DFT results

1. 9R perovskite barium metasilicate: DFT (r2SCAN) first-neighbor distance r(Si–O) 1.79 Å, first-neighbor distance r(Ba–O) 2.78 Å
2. Li₂Sn(OH)₆·2H₂O (No. 14): r2SCAN+rVV10 first-neighbor distance r(O–H) 0.98 Å, first-neighbor distance r(Li–O) 1.93 Å, first-neighbor distance r(Sn–O) 2.06 Å
3. cubic perovskite rubidium manganese trichloride: r2SCAN+U first-neighbor distance r(Mn–Cl) 2.54 Å, first-neighbor distance r(Rb–Cl) 3.59 Å
4. BaSn₂O₃ (No. 63): DFT (r2SCAN) first-neighbor distance r(Sn–O) 2.05 Å, first-neighbor distance r(Ba–O) 2.71 Å